DFT results

- hexagonal SiC (carborundum) (No. 186), triple Shockley stacking fault (3SSF) (5,3) on (0001), 4H polytype, Zhdanov notation read towards the Si face: r2SCAN with an RPA correction (remark: not checked against measurements) planar fault energy -12.2 mJ/m²
- hexagonal AlN (aluminium nitride) (No. 186), IDB* inversion domain boundary on (10-10), compressed by 3% perpendicular to the plane, with the work term for that constant stress included: LDA on r2SCAN geometries (remark: not checked against measurements) planar fault energy 301 mJ/m²
- ZnS (F-43m), antiphase boundary on (110), after sliding sideways from the ideal structure, with 2×10²⁰ free holes per cm³: r²SCAN (remark: not checked against measurements) planar fault energy 2439 mJ/m²